Simulation summary

Within DFT-PBEsol, CsNaZn2P2 (P4mm) is found to have a volume of 23.6 Å³ per atom.